DFT results

PBE gives La1 O1 P1 Zn1 (space group No. 129) ((100) plane strained biaxially by +1%, remaining dimensions unchanged) a lowest optical phonon at the zone centre (negative if imaginary) of 51.51 cm⁻¹.
LDA predicts that Ni1 Si1 (space group No. 59) ((010) plane strained biaxially by +3.6%, remaining dimensions unchanged) has a lowest optical phonon at the zone centre (negative if imaginary) of 158.9 cm⁻¹.